Calculated properties

Within GGA-PBEsol, HIV (space group P63/mmc, No. 194) (under 2 GPa) is found to have a magnetization M of 1.00 μB per atom.